| formula | functional | remark | valence offset (film less substrate) [eV] | conduction offset (film less substrate) [eV] |
|---|---|---|---|---|
| Fm-3m LiI(100) on P-6m2 InSe(0001) | r2SCAN+rVV10 with HSE06 band edges | - | -0.553 | 3.31 |
| NiPS3(001) deposited on TbPO4(110) | r2SCAN+rVV10 with HSE06 band edges | 4f levels left out | 1.95 | -2.97 |
| F-43m GaSb(110) on F-43m BN(110) | r2SCAN+rVV10 with HSE06 band edges | - | 2.28 | -2.90 |
| SiC(110) [F-43m] deposited on BAs(110) | r2SCAN+rVV10 with HSE06 band edges | - | -0.889 | -0.419 |
| P-31m BaSb2O6(11-20) on C2/c SrGa4O7(100) | r2SCAN+rVV10 with HSE06 band edges | - | -1.14 | -0.645 |
| ZnGa2O4(111) deposited on Cs2PtC2(10-10) | r2SCAN+rVV10 with HSE06 band edges | - | -1.92 | 0.981 |
| Pa-3 SrN2O6(100) on F-43m AlP(100) | r2SCAN+rVV10 with HSE06 band edges | - | -4.09 | -0.578 |
| CdTe(110) deposited on OsSi(110) | r2SCAN+rVV10 with HSE06 band edges | - | -1.34 | -0.839 |
| MgGeN2(010) deposited on AlN(11-20) | r2SCAN+rVV10 with HSE06 band edges | - | 0.0178 | -1.46 |
| BeSiN2(010) deposited on AlTaO4(010) | r2SCAN+rVV10 with HSE06 band edges | - | 1.63 | 3.15 |
| Ba2SnO4(001) deposited on SiC2N4(100) | r2SCAN+rVV10 with HSE06 band edges | - | -0.0888 | -1.23 |
| Ca4Al6O13(100) deposited on Ge(100) | r2SCAN+rVV10 with HSE06 band edges | - | -3.97 | 0.954 |